compound & case & method & remark & shift of the vacuum level from the unmodified surface (against the potential deep in the slab) [eV] \\
\hline
OH/NH-terminated β-Si₃N₄(0001) (6.0/6.0 per nm²) after swapping 0.7 OH per nm² for Cl & 1.50 nm² slab cell & r²SCAN+rVV10 & the starting surface has a lower form & -0.05 \\
hydroxylated anatase TiO₂(001) with 4.7 singly coordinated OH per nm², after adsorbing 1.6 HF per nm² & 1.28 nm² slab cell & r²SCAN+rVV10 & a rebuilt layer, which a real surface needn't reach & -0.35 \\
amorphous HfO₂ with 0.8 oxygen atoms per nm² of its clean surface exchanged for fluorine at 2 F per O & 1.20 nm² slab cell & RPBE//r²SCAN+rVV10 & one patch of a glass that a learned potential made & 0.29 \\
F-containing amorphous Al₂O₃ (restructured, HF uptake of 1.8 molecules nm⁻²) & 1.11 nm² slab cell & rev-vdW-DF2//r²SCAN+rVV10 & a rebuilt layer, which a real surface needn't reach; one patch of a glass that a learned potential made & -0.34 \\
AlN(10-10), with one F on each top Al and one H on each top N, after adsorbing 8.6 HF per nm² & 0.93 nm² slab cell & rev-vdW-DF2//r²SCAN+rVV10 & a rebuilt layer, which a real surface needn't reach & -1.08 \\
H-passivated Si(110) slab, one H per top Si atom, with 3.2 HF per square nanometre adsorbed on it & 1.25 nm² slab cell & rev-vdW-DF2//r²SCAN+rVV10 & a rebuilt layer, which a real surface needn't reach; r2SCAN+rVV10 missed its lab check on level shifts & 0.39 \\
hydroxylated (0001) face of hexagonal-phase La₂O₃ in a rearranged configuration with OH, after exchanging 0.8 OH per square nanometer for fluorine & 1.20 nm² slab cell & rev-vdW-DF2//r²SCAN+rVV10 & - & 0.04 \\
initially bare monoclinic ZrO2(-111), after replacing 0.8 O per nm² by 2 Cl each & 1.33 nm² cell & r²SCAN+rVV10 & - & 0.38 \\
originally adsorbate-free Ge(100) with buckled dimer rows in p(2×2) order, with 6.3 F nm⁻² added by adsorption & 1.28 nm² slab cell & HSE06//r²SCAN+rVV10 & r2SCAN+rVV10 missed its lab check on level shifts & 2.40 \\
hydroxylated wurtzite ZnO(0001) with 5.6 bridging OH per nm², after replacing 0.9 OH per nm² by Br & 1.08 nm² slab cell & r²SCAN+rVV10 & a rebuilt layer, which a real surface needn't reach; the polar slab has an unscreened field & 0.81 \\
a rearranged form of amorphous SiO2 with free OH, after adsorbing 0.7 HCl per nm² & 1.45 nm² cell & rev-vdW-DF2//r²SCAN+rVV10 & a rebuilt layer, which a real surface needn't reach; one patch of a glass that a learned potential made & 0.24 \\
hydroxylated β-Ga₂O₃(010) surface (5.8 terminal OH nm⁻², 5.8 bridging OH nm⁻²) after substitution of Cl for 8.7 OH nm⁻² & 1.37 nm² slab cell & RPBE//r²SCAN+rVV10 & a rebuilt layer, which a real surface needn't reach & 1.65 \\
hydroxylated bixbyite In₂O₃(111) (3.4 bridging OH/nm²) after adsorption of 1.1 HCl/nm² & 1.78 nm² slab cell & RPBE//r²SCAN+rVV10 & a rebuilt layer, which a real surface needn't reach & 0.68 \\
initially bare Si0.5Ge0.5(100), with buckled dimers (p(2×2)), after adsorbing 16.3 F per nm² & 1.23 nm² slab cell & rev-vdW-DF2//r²SCAN+rVV10 & a rebuilt layer, which a real surface needn't reach; one random arrangement of the alloy; r2SCAN+rVV10 missed its lab check on level shifts & 1.24 \\
HF/Y₂O₃(111) (bixbyite phase, coverage 0.5 nm⁻², clean starting surface) & 1.94 nm² slab cell & RPBE//r²SCAN+rVV10 & - & -0.13 \\
OH/H₂O-terminated GaN(0001) (3:1, one ligand on every top Ga) after OH-to-Cl exchange at 2.9 sites/nm² & 1.05 nm² slab cell & RPBE//r²SCAN+rVV10 & the polar slab has an unscreened field; the starting surface has a lower form & 0.41 \\
initially bare diamond(100), with symmetric dimers (2×1), after adsorbing 11.9 H per nm² & 1.01 nm² cell & rev-vdW-DF2//r²SCAN+rVV10 & r2SCAN+rVV10 missed its lab check on level shifts; r2SCAN+rVV10's magnetism here may be an artefact & -2.07 \\
HCl/a-InGaZnO₄ (coverage 6.0 nm⁻², clean starting surface) & 1.16 nm² slab cell & rev-vdW-DF2//r²SCAN+rVV10 & a rebuilt layer, which a real surface needn't reach; one patch of a glass that a learned potential made & 0.27 \\
pristine MgO(100) after adsorption of 5.7 HF/nm² & 1.41 nm² slab cell & rev-vdW-DF2//r²SCAN+rVV10 & a rebuilt layer, which a real surface needn't reach & -0.87 \\
OH-passivated 4H-SiC(0001) (one ligand per surface Si) with 6.1 Si–OH sites per nm² converted to Si–Cl & 0.98 nm² slab cell & rev-vdW-DF2//r²SCAN+rVV10 & on the hexagonally stacked one of this polytype's two terraces; r2SCAN+rVV10 missed its lab check on level shifts; the starting surface has a lower form & 0.71 \\
MoS₂ nanosheet one layer thick, carrying 5.7 F adatoms per square nanometre & 1.40 nm² slab cell & HSE06//r²SCAN+rVV10 & a rebuilt layer, which a real surface needn't reach & 0.60 \\
initially unpassivated GaAs(110) with chlorine adsorbed to an areal density of 8.9 atoms/nm² & 1.35 nm² slab cell & RPBE//r²SCAN+rVV10 & a rebuilt layer, which a real surface needn't reach; r2SCAN+rVV10 missed its lab check on level shifts & 0.99 \\
initially unpassivated InP(110) with fluorine adsorbed to an areal density of 5.4 atoms/nm² & 1.47 nm² slab cell & r²SCAN+rVV10 & a rebuilt layer, which a real surface needn't reach; this method missed its lab check on level shifts & 0.47 \\